Calculated properties

compound	case	theory	remark	log10 of the ratio of the uptake rate on W(110) to that on SiO$_{2}$ at 150 °C
bare W(110) versus amorphous SiO2 with 4.1 OH per nm²	initial uptake of Hf(NO3)4 after the inhibitor acetic acid (100 Pa; a full layer wherever it stays), precursor at 10 Pa	transition-state theory on rev-vdW-DF2//r²SCAN+rVV10 (no better than guessing on published processes)	this method missed its lab check on sticking probabilities; first steps on ideal surfaces, not a film's selectivity; one patch of a glass that a learned potential made; the slab has a lower form; this approach missed its lab check on selectivity; uptake on W(110) is rough	10.4